Computed values

Compound & Symmetry & experiment & Functional & Result \\
\hline
Ni6ZnGa & P4/mmm & - & r²SCAN & mean net atomic charge of Ni from Bader analysis -0.13 e; mean net atomic charge of Zn from Bader analysis 0.32 e; mean net atomic charge of Ga from Bader analysis 0.46 e \\
TcOF4 & P63/m & density = 3.42 g/cm³ (single crystal, trimeric form, X-ray density, X-ray diffraction) & r2SCAN+rVV10 & energy above the ground-state hull 13 meV per atom; cohesive energy 4.32 eV atom⁻¹; ρ_calc 3.55 g/cm³ \\
Mg5InSn4 & P4/mmm & - & r²SCAN & electronic density of states N(EF) with SO coupling 0.42 per eV per atom \\
LaZn3 & Pmmn & - & r²SCAN & bare plasma frequency ωpl 3.77 eV; Fermi velocity vF (rms) 4.24 ×10⁵ m/s; ρ0 × λ 16.5 ×10⁻¹⁶ Ω m²; smallest principal plasma frequency 2.06 eV; max. plasma freq. 4.48 eV; product of resistivity and electron mean free path along the most favourable axis 11.6 ×10⁻¹⁶ Ω m² \\
NbRhGe & Pnma & - & r²SCAN & volume per atom 15 Å3/atom \\
Na6PtAs2 & R-3m & - & r2SCAN shifted to the HSE06 gap & computed onset energy in excess of the band gap Eg 0.44 eV; E_onset (direct absorption, α = 10/μm) 1.65 eV; η_max of an ideal 0.5 μm thick solar cell (direct transitions only) 11.1 % \\
Rb3(O2)2F & Immm & - & r²SCAN & Nv at room temperature 3.5e+20 per cm³; splitting between the top valence band and the next same-spin band 0.11 eV; absolute energy difference between the majority- and minority-spin VBMs 0.57 eV \\
SrCoNbO5 & C2/c & - & r2SCAN+U shifted to the HSE06 gap & E_onset (direct absorption, α = 1/μm) 2.92 eV; computed onset energy in excess of the band gap Eg 0.10 eV; E_onset (direct absorption, α = 10/μm) 3.55 eV; direct-transition absorption coefficient α(589 nm) 0.00 per μm; η_max of an ideal 0.5 μm thick solar cell (direct transitions only) 4.8 % \\
La8Ir3PTe4 & R-3m & - & r2SCAN+rVV10 & lightness in the CIE L*a*b* color space 69; color coordinate a* -2; CIE b* -7; CIE 1976 a,b chroma 7 \\
Y6BiAs3Se2 & C2/m & - & r2SCAN+rVV10 & occupied As 4s band center relative to the Fermi level -11.35 eV; 4p-projected electron count per As site in the occupied bands 4.0; occupied As 4p band center relative to the Fermi level -3.28 eV; 4p-projected electron count per Se site in the occupied bands 4.7; occupied Se 4p band center relative to the Fermi level -4.72 eV \\
Fe2Co7Ni & C2/m & - & r²SCAN & volume per atom 11 Å3/atom \\
Y3PdZn3Si2 & P-62m & - & r²SCAN & volume per atom 19 Å3/atom \\
Y6ZnSe5 & C2/m & - & r²SCAN & 4d-projected electron count per Y site in the occupied bands 2.2; 3d-projected electron count per Zn site in the occupied bands 9.9; occupied Zn 3d band center relative to the Fermi level -7.23 eV; 4p-projected electron count per Se site in the occupied bands 4.6; occupied Se 4p band center relative to the Fermi level -4.94 eV \\
MnZn13 & C2/m & - & r²SCAN & elastic stiffness constant C11 145 GPa; elastic stiffness constant C12 78.8 GPa; elastic stiffness constant C13 60.1 GPa; elastic stiffness constant C22 89.0 GPa; elastic stiffness constant C23 63.9 GPa; elastic stiffness constant C33 137 GPa \\
PdIn4 & P4/mmm & - & r²SCAN & elastic stiffness constant C11 83.2 GPa; elastic stiffness constant C12 34.8 GPa; elastic stiffness constant C13 49.1 GPa; elastic stiffness constant C33 114 GPa; elastic stiffness constant C44 5.3 GPa; elastic stiffness constant C66 29.4 GPa \\
TaAl3 & Pmmn & - & r²SCAN & first-neighbor distance r(Al–Al) 2.69 Å; distance between the nearest tantalum and aluminum atoms 2.69 Å \\